[r2SCAN+rVV10] indium bismuth telluride In3BiTe (P2_1/m): resistivity times mean free path along worst axis = 575 ×10⁻¹⁶ Ω m²